At the DD-PBE0 level, one excess H₂O, molecular or hydrolysed into two hydroxyls, in a-GaZnO (Ga:Zn = 5:1) (at a site beside a void where it rests at charge 0 as a whole molecule, with O bonded to Ga at 1.96 Å) (remark: a learned potential made the glass; not checked against measurements, and a related check on crystals missed; one site in one model) shows an E(2 OH) − E(intact molecule) of 0.28 eV.